RbLiSe (P4/nmm) by DFT (PBE) => volume 27.2 Å³ per atom
Fe<sub>2</sub>CeGeC (#63) by r2SCAN meta-GGA => volume 14.9 Å³ per atom
CdAu2O2 (C2/c) by r2SCAN meta-GGA => volume 17.5 Å³ per atom
Sc<sub>2</sub>RbNTe<sub>2</sub> (#123) by r2SCAN+rVV10 => volume 26.0 Å³ per atom
ThNiI (#164) by r2SCAN+rVV10 => volume 28.3 Å³ per atom
Ir<sub>2</sub>CoFe (#225) by r2SCAN meta-GGA => volume 13.4 Å³ per atom
TiPoI8 (C2) by r2SCAN+rVV10 => volume 40.1 Å³ per atom
Zr<sub>8</sub>B<sub>3</sub> (#139) by r2SCAN meta-GGA => volume 19.8 Å³ per atom